| Crystal | Symmetry | Case | Method | Remark | Result |
|---|---|---|---|---|---|
| CsGeI₆Sb | P3̄1m | - | DFT-PBEsol | - | atomic volume 44.7 Å3/atom |
| AlN₅Nb₃Zr | Imm2 | - | DFT-PBEsol | - | E_f -1.34 eV/atom |
| C₄Cl₆ | C2/m | - | HSE06+D3(BJ) | - | computed electronic band gap 5.64 eV |
| weberite-type La₃NbO₇ | Pnma | +2.4% biaxial strain in the (100) plane | PET-OMat-S (machine-learned potential) | - | total energy per atom referenced to zero strain 10.25 meV per atom; avg. in-plane stress (+ = tension) 4.325 GPa |
| Au₂U | Cmmm | - | DFT-PBEsol | - | E_f -0.24 eV/atom |
| AlGaN₅ScY₂ | Cm | - | DFT-PBEsol | - | lowest optical phonon frequency at Γ (imaginary shown as negative) 99.47 cm^-1 |
| Ga6AlSb3As4 | Imm2 | - | DFT-PBEsol | - | atomic volume 25.2 Å3/atom |
| GePtSiTi₂ | I4/m | - | PET-OMat-S (machine-learned potential) | - | bulk modulus K 153 GPa |
| MoTe₄W | Amm2 | - | revTPSS | doubtful: it includes the strain energy of another functional's geometry | E_f -0.19 eV/atom |
| GdSb₂Y | R3̄m | - | PET-OMat-S (machine-learned potential) | - | atomic volume 30.4 Å3/atom |
| FNS | P4̄2₁c | at 1 GPa | r²SCANh | - | computed electronic band gap 4.52 eV |
| PPt₅Zn | P4/mmm | at 2.5 GPa | DFT-PBEsol | - | mean density of states in a window of roughly ±0.2 eV centred on EF 0.446 states/eV per atom |
| Gd₃HfO | P4̄m2 | - | MACE-MPA-0 (machine-learned potential) | - | bulk modulus K 88 GPa |
| Ir3Co4Rh | P4mm | at 6 GPa | DFT-PBEsol | - | mean density of states in a window of roughly ±0.2 eV centred on EF 1.246 states/eV per atom; electron spin polarization in an energy window around EF -12.91 %; largest local spin magnetic moment μ_spin 1.627 μ_B |
| Co₂Si₂Zr | I4/mmm | - | DFT-PBEsol | - | elastic modulus C33 349.9 GPa; elastic modulus C44 124.2 GPa; Poisson's ratio (Hill) 0.252; polycrystalline longitudinal elastic wave velocity vl 7.320 km s⁻¹; polycrystalline transverse sound velocity 4.213 km s⁻¹; elastic Debye temperature θD 590.3 K |
| Zr2MnCu | Immm | - | MACE-MPA-0 (machine-learned potential) | - | bulk modulus K 99 GPa |
| Ag₂Cu₃ | R3̄m | - | HSEsol | - | atomic volume 13.9 Å3/atom |
| Cd₃S₄Zn | R3̄m | at 4 GPa | DFT-PBEsol | - | atomic volume 18.0 Å3/atom |
| Mo₄SSnTe₉ | Cm | - | DFT-HSE06 | - | computed electronic band gap 0.00 eV |
| C₃Hf₄N | Cmmm | - | DFT-r2SCAN | - | bulk modulus K 264 GPa |
| MoNb₂TaW₁₂ | Fmmm | at 16 GPa | PET-MAD-S 1.6 (machine-learned potential) | - | atomic volume 15.2 Å3/atom |
| CaI₄K₂ | C2/m | on the lattice of CaTl2I4 | EV93 | doubtful | harmonic average of the effective mass of holes over crystal directions 1.565 m_0 |
| CsKInBi | R3m | - | DFT-PBEsol | - | elastic modulus C13 7.81 GPa; elastic modulus C33 11.93 GPa; elastic modulus C44 10.21 GPa; Poisson's ratio (Hill) 0.294; polycrystalline longitudinal elastic wave velocity vl 1.861 km s⁻¹; polycrystalline transverse sound velocity 1.006 km s⁻¹ |
| C8H2F4S4 | C2/m | at 4.5 GPa | r²SCAN+D4 | - | atomic volume 13.3 Å3/atom |